Computed values

YNi (I41/amd)
functional: r²SCAN
calculated band gap: 0.00 eV

TaBO4 (I41/a)
functional: G0W0 with spin-orbit coupling
calculated band gap: 4.93 eV

rhombohedral OSn (R-3)
functional: PBE
E_form: -1.22 eV per atom
measured: OSn (tetragonal, P4/nmm): formation enthalpy = -286 kJ/mol

monoclinic As2CuLaZn (Cm)
functional: r2SCAN+rVV10
magnetic moment: 0.00 μB per atom

trigonal CaP2Zn2 (P-3m1)
functional: r2SCANh
magnetic moment: 0.00 μB per atom

orthorhombic LiO4Tc (Cmcm)
functional: r²SCAN
calculated smallest direct gap: 3.45 eV

tetragonal Cl6K2W (I4/mmm)
functional: r2SCAN+U+rVV10
theoretical density: 3.36 g cm⁻³
energy above the convex hull of competing phases: -66 meV atom⁻¹

orthorhombic AsCu4Te3 (Fmm2)
functional: PBEsol
theoretical density: 7.19 g cm⁻³
electronic density of states at the Fermi level N(E_F): 0.42 per eV per atom